Simulation summary

Crystal	Symmetry	Theory	Volume [Å3/atom]
Fe₄Rh₂Pd₂Pt	C2/m	DFT (r2SCAN)	14